First-principles data

[B1WC] AsNO in Cc: computed direct gap Eg,dir = 4.673 eV
[GGA-PBEsol] Ba4PbTeSe4 in I4/m, fixed Sr4PbTeSe4 cell: computed direct gap Eg,dir = 1.893 eV
[optB86b-vdW] BaMn2Bi2 in I4/mmm, pressurized to 0.5 GPa (remark: doubtful: the gap is so narrow that the bands may be crossed or inverted): computed direct gap Eg,dir = 0.266 eV
[evGW0@r2SCAN] RbHO in Cmc21: computed direct gap Eg,dir = 6.706 eV